Calculations on half-Heusler MgPdSb with PET-OMAD-S (machine-learned potential) yield a Hill shear modulus of 28.01 GPa, a Hill-averaged Young's modulus of 75.61 GPa, an elastic constant C11 of 115.5 GPa, an elastic constant C12 of 68.23 GPa, an elastic constant C44 of 31.35 GPa and a ν_VRH of 0.350.